{"formula": "P(CH3)2(ads) → PCH3(ads) + CH3(ads) on Al/Cu-terminated θ CuAl2(101)", "xc": "harmonic transition-state theory on optB88-vdW//rev-vdW-DF2", "remark": "the same calculation in rev-vdW-DF2 missed its lab check on barriers; the surface itself rearranges", "log10 of the forward rate coefficient in s⁻¹ at 200 °C": -3.5, "log10 of the forward rate coefficient in s⁻¹ at 300 °C": -0.7, "log10 of the forward rate coefficient in s⁻¹ at 400 °C": 1.3, "log10 k_b (s⁻¹ per site, unit coverages) at 300 °C": -1.6}
{"formula": "bare m-HfO2(001) surface", "case": "surface Hf atom (bonded to 4 O, and to O of the adsorbate; 0.8 Å below the adsorbate-free surface's top heavy atom) beside intact adsorbed HCOOH, surface coverage 0.95 nm⁻²", "xc": "HSE06 ΔSCF on r²SCAN+rVV10 geometries", "remark": "its lab check passed, but had no case like this; the surface is metastable, as it has a lower form; its calibration, in a metal, may not carry over; at best metastable, as a reacted form is lower; a bond of the surface opens; less sure for a transition metal in a compound", "Hf 4f7/2 binding energy (referenced to the vacuum level of the adsorbate-free surface, calibrated to one measured line) [eV]": 21.95}
{"formula": "MoP", "sg": "P-6m2", "case": "freestanding (0001) thin film (t = 3.02 nm), 19 atomic layers, Mo-terminated on both sides, ordered O adlayer of 5.5 atoms/nm² on the top surface, T = 300 K, transport along [1-100]", "xc": "r2SCAN meta-GGA", "remark": "not checked against measurements", "G_ball/W [G₀/nm]": 21.4, "conductance per unit cross-section in the ballistic limit [×10¹⁵ S/m²]": 0.548, "ratio of ballistic conductance per cross-sectional area to that of the bulk": 0.924, "conductivity relative to bulk at the same constant relaxation time": 0.669, "ballistic conductance normalized to the clean-film value in the same crystallographic direction": 0.945}
{"formula": "a-Ga2O3", "case": "Ga atom (neighbours O at 1.83, 1.83 and 1.85 Å; H at 1.60 Å; nearest metal Ga at 2.69 Å; 1.6 Å from the defect) at interstitial H (charge -1; as H on metal; nearest metals Ga at 1.6 Å, Ga at 2.0 Å, Ga at 3.1 Å, Ga at 3.6 Å and Ga at 3.6 Å)", "xc": "r2SCAN meta-GGA", "remark": "such values missed their lab check; a learned potential made the glass; usually not the lowest form at this charge", "⁷¹Ga quadrupole coupling C_Q (eQV_zz/h) [MHz]": 6.7, "quadrupolar asymmetry": 0.82}